Calculated properties

According to HSE06, the S_O defect in monoclinic hafnium dioxide (charge -1, spin 1/2, on the O site with 3 Hf at a mean 2.08 Å, about C1 symmetry, nucleus: Hf with 7 O at 2.06 to 2.27 Å, 3.13 Å from the atom with the most spin) has an atomic spin population (Voronoi partitioning) of 0.174 electrons, a PAW-sphere s spin population of the atom of 0.001 electrons, a PAW-sphere p spin population of the atom of 0.003 electrons and an atomic d spin population ρ_d (PAW sphere) of 0.150 electrons.
According to rev-vdW-DF2, CH₂CH(C)O on Mo(111) has a minimum adsorbate–surface C–Mo distance of 2.14 angstrom, a minimum adsorbate–surface O–Mo distance of 2.10 angstrom, a largest C-C bond length inside the adsorbate of 1.54 angstrom, a max. C-H bond length (adsorbate) of 1.12 angstrom and a C–O bond distance in the adsorbate of 1.49 angstrom.
According to transition-state theory on rev-vdW-DF2//r2SCAN+rVV10, the reaction [C2H3O2]* + HfCp(OMe)3 → OMe* + [C2H3O2]Hf(C5H5)(OMe)2* (HfCp(OMe)3 = (cyclopentadienyl)trimethoxohafnium) at a full inhibitor layer of acetic acid (bound by AcOH → C2H3O2* + ½ H2; 7.4 per nm²), less one molecule per cell, on clean tungsten (110) surface (1.48 nm² cell, gas at 10 Pa) (remark: not checked against measurements; from a constrained structure, not a true saddle; with estimated vibrations) has a log10(k/s⁻¹) from the adsorbed state at 250 °C of -39.1.
At the rev-vdW-DF2 level, a 5-layer stack of WSe2 in AbA BcB AbA BcB AbA stacking (sites lettered from the bottom, anions in capitals) (remark: not checked against measurements) shows an average electrostatic potential at the atoms of layer 2 relative to those of layer 1 (layers numbered from the bottom) of -40.7 mV, an average electrostatic potential at the atoms of layer 3 relative to those of layer 2 (layers numbered from the bottom) of 50.1 mV, an average electrostatic potential at the atoms of layer 4 relative to those of layer 3 (layers numbered from the bottom) of -50.1 mV and an average electrostatic potential at the atoms of layer 5 relative to those of layer 4 (layers numbered from the bottom) of 40.7 mV.
According to RPBE//r2SCAN+rVV10, the reaction Sn (adatom) + Ga (top layer) → Sn (top layer) + Ga (adatom) (an adatom's exchange into the top layer) on clean GaAs(110) surface (1.35 nm² cell) (remark: not checked against measurements) has an energy of the products relative to the reactants of -0.17 eV.
According to rev-vdW-DF2, atomic I adsorbed on Ni-terminated δ-Ni2Si(100) (axes b < a < c) precovered with 6.7 I per nm² (1.05 nm² cell) (remark: this method missed its lab check on clean surfaces) has an E_ads (negative if bound) of -2.21 eV and an adsorption energy difference from the bare surface (positive if weaker) of 0.90 eV.
At the r2SCAN on HSE06 geometries level, Si on N's site in wurtzite AlN (P63mc) (charge +1, spin 1, about Cs symmetry) shows a summed spin population Σρ(Al) of 0.44 electrons, a summed spin population Σρ(N) of 0.61 electrons and a summed spin population Σρ(Si) of 0.95 electrons.
According to rev-vdW-DF2, the band of the Ga-Cl stretch of Cl bonded to Ga (one mode per cell) at the reacting site after the step HfCl4 → HfCl3* + Cl* on bare GaAs(110) (1.4 nm² cell) (remark: not checked against measurements; the product may have lower forms) has an integrated IR absorption intensity per cell, polarised along the surface normal of 4.4 km/mol.